DFT results

At the GGA-PBEsol level, tetragonal ordered Cs0.25Rb0.75CaAs0.5Sb0.5 [I4mm] shows a ΔEf of -0.83 eV per atom. According to HISS, ZrAu3 [I4/mmm] has a theoretical band gap Eg of 0.00 eV. At the MS2 level, cubic ordered TlCd0.5Zn0.5F3 [Fm-3m] shows a theoretical band gap Eg of 4.00 eV. According to rVV10, HfZrS3Te [Cm] (+0.75% biaxial strain in the (100) plane) (remark: without LO-TO splitting) has a highest Γ-point phonon frequency of 294 1/cm. At the mBEEF level, tetragonal ReLiO4 [I-4] (remark: doubtful) shows an electron band mass of 3.22 m_0. According to MS-PBEl, rhombohedral Zn2CdBeSe4 [R3m] has an electron band mass of 0.13 m_0. At the WC level, hexagonal AuLuSi [P63/mmc] shows a ΔEf of -0.77 eV per atom. At the r²SCAN level, rhombohedral HgZn2O3 [R-3m] shows a frequency of the lowest Γ-point optical mode (negative values denote imaginary frequencies) of 76.76 1/cm.